First-principles data

Crystal, Symmetry, Functional, Remark, E_f [eV per atom]
Y₃TiN₄, "Pm, #6", PET-OMAD-S (machine-learned potential), -, -1.67
Al₂CuCo, "P4/mmm, #123", r2SCAN, -, -0.36
Au₂LaB₂C, "I4/mmm, #139", HSE06, -, -0.25
Ti₃NbC₂Si₂, "Pmm2, #25", PBEsol, -, -0.33
Mg5S4Se, R3m, HSE06, -, -1.53
GeSn₆C, "P3m1, #156", LDA, -, 0.51
Zn₆S₃SeTe₂, "P3m1, #156", LDA, doubtful: it includes the strain energy of another functional's geometry, -0.62
WSnCu₆Se₈, "F-43m, #216", HSE06, -, -0.43
AlLa₂Si₂, "Immm, #71", PBEsol, -, -0.68
Nb₂Ta₃CN₄, "P3m1, #156", HSE06, doubtful: it includes the strain energy of another functional's geometry, -1.10
La₆As₂SbBiP₂, "C2/m, #12", TM, doubtful: it includes the strain energy of another functional's geometry, -1.41
Hf₂YN₃, "I4/mmm, #139", r²SCAN+SOC, -, -1.88
CaLaGaSi, Amm2, HSE06, doubtful: it includes the strain energy of another functional's geometry, -0.68
Zn₂Cd₃Se₃Te₂, "Cm, #8", r²SCAN+D4, doubtful: it includes the strain energy of another functional's geometry, -0.66
RhBa₂, "P6₃mc, #186", PET-OMat-S (machine-learned potential), -, -0.12
NiFe₂, "Fd-3m, #227", PET-OMat-S (machine-learned potential), -, 0.18